formula, symmetry, system, functional, remark, result, experiment
Si2SnGe, P4/mmm, "(110) surface, 13.6 Å film", PBEsol, doubtful, D(E) averaged from about 0.2 eV below to about 0.2 eV above EF 0.533 states/eV per atom, -
BaSrSnTiO6, Pmmm, -, PBE, doubtful: it includes the strain energy of another functional's geometry, energy relative to the composition-weighted average of Ba2SnTiO6 and Sr2SnTiO6 in their P4/mmm forms 2.645 meV per atom, -
MgZnSSe(11-20), "P3m1, #156", film thickness 8.1 Å, PBE, -, ⟨dNN⟩ 2.372 Å; slab thickness between the outermost nuclei 6.467 Å; separation of the closest pair of atoms 2.264 Å, -
α-cristobalite SiO2, -, -, PBEsol, -, cell parameter a 5.046 Å; c-axis length 7.036 Å, "a = 4.969, c = 6.925 Å (α-cristobalite)"
molybdenum chromium carbide MoCrC2, "P-3m1, #164", "neutral molybdenum vacancy (VMo), 36-atom supercell, referenced to the pure elements", r2SCAN, doubtful: it includes the strain energy of another functional's geometry, ΔEf 4.85 eV, -
BiSbSe3, -, "neutral antimony-on-selenium antisite defect (SbSe) (next to 3 Sb) in a sheet, biaxial strain ε∥ = +1.5%, cell size 35 atoms", RPBE, doubtful, workfunction 5.50 eV, -
PbSnO2, P4mm, "sheet, 3 layers", rev-vdW-DF2, doubtful, ionization potential 5.60 eV, -
theta-Al2O3, C2/m, "neutral O vacancy (site 1 of 3), 30-atom cell", PBE, -, average displacement of first-nearest-neighbor atoms away from the defect site -0.054 Å; largest displacement of a host atom 0.215 Å, -
CaBiS2F, -, sheet, r2SCAN, -, ionization potential 5.10 eV, -
Ge5SiN8, "I-4, #82", "substitutional bismuth on the germanium site (BiGe) (site 2 of 2), Bi doping level: 20%", HSE06, -, calculated largest eigenvalue gap in the neighborhood of the Fermi level 0.753 eV; calculated E_LUMO − E_HOMO 0.000 eV, -
palladium gallium antimonide Pd2GaSb, "Pmn21, #31", -, MACE-MPA-0 (machine-learned potential), -, lowest q = 0 optical phonon frequency ν_opt (minus sign if imaginary) 67.15 cm-1, -
Ge2SSe, -, "Bi substituting for Ge (next to 2 S and 1 Se) in a sheet, 1 in 16", PBEsol, doubtful, workfunction 3.52 eV, -
Ti2NbVN4, Pmmm, "H substituting for N (next to 2 Nb and 4 Ti), 25% H", r2SCAN, -, cell parameter a 2.973 Å; cell length b 4.208 Å; c-axis length 6.047 Å; mean distance between the dopant and its 6 nearest neighbours 2.141 Å; ΔV/V (per-atom volumes) -1.966 %, -
Cd4Hg2S3Se3, "P3m1, #156", -, PET-OMat-S (machine-learned potential), -, bulk modulus K 47 GPa, -
Sn2SiGe3, "P3m1, #156", "substitutional aluminum on the tin site (AlSn) (next to 3 Ge and 1 Si), 1 of 8 replaced", PBEsol, -, ΔE_sub 0.05 eV, -
hexagonal antiperovskite Ba3NSb, P63/mmc, -, PET-OMAD-S (machine-learned potential), -, atomic volume 32.2 Å³/atom, -
silver selenide Ag2Se, "Cmcm, #63", "(100) surface, film thickness 9.0 Å", HSE06@PBE, -, calculated band gap 1.36 eV, "bulk Ag2Se (phase not stated): band gap = 0.15 eV (298 K, direct)"
Si3GeSn2(11-20), "P3m1, #156", "H-passivated thin film, t = 4.2 Å", SevenNet-l3i5 (machine-learned potential), -, γ (relative to bulk and molecular H2) 0.370 J m-2, -
gallium aluminum arsenide Ga3AlAs4, "P-42m, #111", "substitutional germanium on the gallium site (GeGa) (site 2 of 2), -1.2% biaxial strain in the (001) plane, 1/12 doping", MACE-MPA-0 (machine-learned potential), -, ΔE_sub 0.91 eV, -
zirconium titanium nitride ZrTi4N5, "I4/m, #87", -, LDA (VWN), -, D(E) averaged from about 0.2 eV below to about 0.2 eV above EF 0.430 states/eV per atom, -
SrSnP, -, "(001) film, about 9 Å thick (on the ordered crystal's own axes), with In for the outermost Sn", PBEsol, doubtful: the gap is so narrow that the bands may be crossed or inverted, calculated direct band gap 0.623 eV, -
Zn5S2Se2Te(100), "Imm2, #44", film thickness 4.0 Å, PBEsol, -, calculated direct band gap 1.835 eV, -
NiV2O6, C2/m, "sheet, 2 layers", rev-vdW-DF2, -, ionization potential 6.49 eV, -
barium nitride Ba2N, "R-3m, #166", "(11-20) surface, film thickness 5.9 Å", r2SCAN, doubtful: it includes the strain energy of another functional's geometry, surface formation energy 0.38 J m-2, -
lead cadmium sulfide PbCdS2, "Pmn21, #31", "(100) surface, film thickness 7.7 Å", PBEsol, -, ⟨dNN⟩ 2.512 Å; slab thickness between the outermost nuclei 7.048 Å; separation of the closest pair of atoms 2.368 Å, -
Co4GeSi3, "R3, #146", "substitutional nickel on the cobalt site (NiCo) (next to 6 Co, 1 Ge and 6 Si), 1 of 16 replaced", PBEsol, -, cell parameter a 6.258 Å; c-axis length 7.726 Å; mean distance between the dopant and its 13 nearest neighbours 2.546 Å; ΔV/V (per-atom volumes) 0.248 %, -
gallium arsenide GaAs, -, -, PBEsol, -, bulk modulus K 70 GPa, bulk modulus = 75.5 GPa
InGa2Al3N6, P3m1, "neutral Al interstitial, 48-atom cell, from the pure elements", PBE, -, ΔEf 5.46 eV, -
WSeTe, "P63mc, #186", "2D sheet, 1 ML", PBE+D3(BJ), -, calculated direct band gap 1.486 eV, -
palladium antimonide PdSb2, "C2/c, #15", "(001) surface, film thickness 12.0 Å", LDA, -, workfunction 4.76 eV, -
tetragonal zircon BiVO4, I41/amd, "(110) surface, 10.3 Å film", PBEsol, -, ionization potential 7.65 eV, -
potarite (PdHg), -, -, LDA, -, D(E) averaged from about 0.4 eV below to about 0.4 eV above EF 0.306 states/eV per atom, -